Calculated properties

1. LuAlH5F [I4mm, No. 107]: HSE06 (remark: doubtful: two programs disagree under PBEsol) ⟨dNN⟩ for F 1.847 angstrom